Simulation summary

crystal  symmetry  system  theory  remark  result
hexagonal lanthanum sesquioxide  -  P incorporated on the O sublattice (P_O), occupying the 2d Wyckoff position, mean distance 2.60 Å to 4 La and 3 O neighbours, growth most favourable for incorporation on this site, Δμ(P) = -0.62 eV, Δμ(O) = -4.12 eV vs. the elements  r²SCAN with HSE06 band edges  not checked against measurements  formation energy at the VBM for charge state +4 -7.57 eV; formation energy at the VBM for charge state +3 -5.12 eV; formation energy at the VBM for charge state +1 1.10 eV; formation energy at the VBM for charge state 0 4.06 eV; formation energy at the VBM for charge state -1 6.39 eV
GaAs (gallium monoarsenide)  -  Ni incorporated on the Ga sublattice (Ni_Ga), dopant-favourable growth limit, (Δμ_Ni, Δμ_Ga) = (-0.36, -0.67) eV with respect to the elements  r²SCAN with HSE06 band edges  the defect may not keep this charge in a larger cell; not checked against measurements  formation energy at the VBM for charge state -3 4.97 eV
cubic diamond (carbon)  -  P on a lattice site (P_C), dopant-favourable growth limit, (Δμ_P, Δμ_C) = (0, 0.12) eV with respect to the elements  r²SCAN with HSE06 band edges  the defect may not keep this charge in a larger cell; not checked against measurements  formation energy at the VBM for charge state -1 12.86 eV
tellurium-I  -  Si on a lattice site (Si_Te), dopant-favourable growth limit, (Δμ_Si, Δμ_Te) = (-0.24, 0) eV with respect to the elements  r²SCAN+rVV10 with HSE06 band edges  an unsure finite-size correction; not checked against measurements  formation energy at the VBM for charge state -2 1.90 eV; formation energy with the Fermi level at midgap 1.28 eV
rhombohedral YOF  R-3m  interstitial Ta, in the growth that favours it most, with chemical potentials relative to the elements of 0 eV for Ta  r²SCAN with HSE06 band edges  a lower state may be missing; an unsure finite-size correction; not checked against measurements  formation energy at the VBM for charge state +5 -10.57 eV; formation energy at the VBM for charge state +4 -8.01 eV; formation energy at the VBM for charge state +3 -5.79 eV; formation energy with the Fermi level at midgap 4.17 eV
4H-SiC  P63mc  K on C's site, on the 2b site with 4 Si neighbours at a mean 1.88 Å, with the pure elements as reservoirs  HSE06 hybrid DFT  a lower state may be missing; an unsure finite-size correction; not checked against measurements  formation energy at the VBM for charge state +5 6.31 eV
Ge (germanium)  -  Na interstitial (Naᵢ), growth conditions chosen to minimise the dopant's formation energy, Na chemical potential -0.42 eV referenced to the element  r²SCAN with HSE06 band edges  an unsure finite-size correction; a lower state may be missing; not checked against measurements  formation energy at the VBM for charge state +1 1.09 eV; formation energy with the Fermi level at midgap 1.47 eV
ordered Hf₀.₅Zr₀.₅O₂  P1̄  F interstitial (Fᵢ), ordered phase of the alloy, optimal growth conditions for incorporation, F chemical potential -2.81 eV relative to its elemental reference  r²SCAN with HSE06 band edges  a lower state may be missing; the guest may have taken a host atom's site; not checked against measurements  formation energy at the VBM for charge state +1 0.50 eV
AlN (aluminium nitride)  -  Ti interstitial (Tiᵢ), growth conditions chosen to minimise the dopant's formation energy, Ti chemical potential -0.99 eV referenced to the element  r²SCAN with HSE06 band edges  a lower state may be missing; not checked against measurements  formation energy at the VBM for charge state +2 1.13 eV; formation energy at the VBM for charge state +1 4.87 eV; formation energy at the VBM for charge state 0 9.78 eV; formation energy at the VBM for charge state -1 15.48 eV; formation energy at the VBM for charge state -2 21.84 eV; formation energy with the Fermi level at midgap 6.73 eV
β-trisilicon tetranitride  P6₃/m  Ta incorporated on the Si sublattice (Ta_Si), dopant-favourable growth limit, (Δμ_Ta, Δμ_Si) = (-1.67, -1.6) eV with respect to the elements  r²SCAN with HSE06 band edges  an unsure finite-size correction; not checked against measurements  formation energy at the VBM for charge state -4 22.78 eV; formation energy at the VBM for charge state -5 28.97 eV
GaSb (gallium(III) antimonide)  -  Si incorporated on the Sb sublattice (Si_Sb), dopant-favourable growth limit, (Δμ_Si, Δμ_Sb) = (0, -0.42) eV with respect to the elements  r²SCAN+rVV10 with HSE06 band edges  an unsure finite-size correction; not checked against measurements  formation energy at the VBM for charge state -1 0.54 eV; formation energy with the Fermi level at midgap 0.10 eV
WO₃ (tungstia)  P2₁/c  C interstitial (Cᵢ), growth conditions chosen to minimise the dopant's formation energy, C chemical potential 0 eV referenced to the element  r²SCAN with HSE06 band edges  a lower state may be missing; not checked against measurements  formation energy at the VBM for charge state +4 -9.04 eV; formation energy with the Fermi level at midgap -2.83 eV
rutile tin(IV) oxide  P4₂/mnm  Ca incorporated on the Sn sublattice (Ca_Sn), dopant-favourable growth limit, (Δμ_Ca, Δμ_Sn) = (-5.77, -3.41) eV with respect to the elements  r²SCAN with HSE06 band edges  the defect may not keep this charge in a larger cell; not checked against measurements  formation energy at the VBM for charge state +1 5.57 eV
rutile TiO2  P42/mnm  Ni on Ti's site, in the growth that favours it most, with chemical potentials relative to the elements of -1.42 eV for Ni and -7.76 eV for Ti  r²SCAN with HSE06 band edges  a lower state may be missing; not checked against measurements  formation energy at the VBM for charge state -4 10.86 eV
Cu2O  Pn-3m  Sb on Cu's site, with the pure elements as reservoirs  HSE06 hybrid DFT  not checked against measurements  formation energy at the VBM for charge state -2 5.50 eV
wurtzite ZnO  P63mc  Co on Zn's site, in the growth that favours it most, with chemical potentials relative to the elements of 0 eV for Co and -0.85 eV for Zn  r²SCAN with HSE06 band edges  a lower state may be missing; an unsure finite-size correction; not checked against measurements  formation energy at the VBM for charge state +3 -0.28 eV
ordered PbZr₀.₅Ti₀.₅O₃  R3m  Na interstitial (Naᵢ), growth conditions chosen to minimise the dopant's formation energy, Na chemical potential -1.66 eV referenced to the element  r²SCAN with HSE06 band edges  a lower state may be missing; not checked against measurements  formation energy at the VBM for charge state +1 0.07 eV; formation energy with the Fermi level at midgap 2.01 eV
alpha-As2Te3  C2/m  Cr on As's site, on the 4i site with 6 Te neighbours at a mean 2.87 Å, in the growth that favours it most, with chemical potentials relative to the elements of -1.18 eV for Cr and 0 eV for As  r²SCAN+rVV10 with HSE06 band edges  the defect may not keep this charge in a larger cell; not checked against measurements  formation energy at the VBM for charge state -2 2.49 eV
2H-moly disulfide  P6₃/mmc  Y incorporated on the Mo sublattice (Y_Mo), dopant-favourable growth limit, (Δμ_Y, Δμ_Mo) = (-5.95, -2.81) eV with respect to the elements  r²SCAN+rVV10 with HSE06 band edges  not checked against measurements  formation energy at the VBM for charge state 0 3.98 eV; formation energy at the VBM for charge state -1 4.15 eV; formation energy at the VBM for charge state -2 5.07 eV; formation energy at the VBM for charge state -3 6.50 eV; formation energy with the Fermi level at midgap 3.41 eV
monoclinic As2Se3  P21/c  S on Se's site, on the 4e site with 2 As neighbours at a mean 2.41 Å, in the growth that favours it most, with chemical potentials relative to the elements of -0.28 eV for S and -0.2 eV for Se  r²SCAN+rVV10 with HSE06 band edges  the defect may not keep this charge in a larger cell; not checked against measurements  formation energy at the VBM for charge state -1 2.14 eV
c-boron monophosphide  -  N incorporated on the P sublattice (N_P), dopant-favourable growth limit, (Δμ_N, Δμ_P) = (-1.78, 0) eV with respect to the elements  r²SCAN with HSE06 band edges  the defect may not keep this charge in a larger cell; not checked against measurements  formation energy at the VBM for charge state -1 5.86 eV
zinc-blende AlAs  F-43m  Sr on Al's site, with the pure elements as reservoirs  HSE06 hybrid DFT  not converged with the cell's size; not checked against measurements  formation energy at the VBM for charge state +1 1.30 eV
bixbyite dysprosium sesquioxide  -  Mg incorporated on the Dy sublattice (Mg_Dy), Wyckoff 8a site with 6 O neighbours, mean distance 2.28 Å, under the most favourable growth conditions, Δμ_Mg = -4.85 eV and Δμ_Dy = -7.83 eV relative to the elemental phases  r²SCAN with HSE06 band edges  the guest's 4f shell is frozen; not checked against measurements  formation energy at the VBM for charge state +1 1.78 eV; formation energy at the VBM for charge state -1 3.46 eV; formation energy with the Fermi level at midgap 0.73 eV
2H-tungsten(IV) selenide  P6₃/mmc  vanadium incorporated on the W sublattice, dopant-favourable growth limit, (Δμ_V, Δμ_W) = (-2.57, -1.82) eV with respect to the elements  r²SCAN+rVV10 with HSE06 band edges  the defect may not keep this charge in a larger cell; not checked against measurements  formation energy at the VBM for charge state +1 0.88 eV